r2SCAN+U shifted to the HSE06 gap run on BaCaF7Mo (space group P21/c, monoclinic) finished: photon energy at which the direct absorption coefficient reaches 1 μm⁻¹ = 6.76 eV, computed optical absorption onset relative to Eg = 2.29 eV, photon energy at which the direct absorption coefficient reaches 10 μm⁻¹ = 8.22 eV, direct-transition absorption coefficient α(589 nm) = 0.00 per μm, photovoltaic efficiency limit of a 0.5 μm film from direct optical transitions = 0.0 %
r2SCAN+rVV10 run on Cs3GeI8K3 (space group R-3m, rhombohedral) finished: average atomic basin volume of cesium from Bader analysis = 40.8 Å3, average atomic basin volume of potassium from Bader analysis = 23.3 Å3, average atomic basin volume of germanium from Bader analysis = 20.3 Å3, average atomic basin volume of iodine from Bader analysis = 57.2 Å3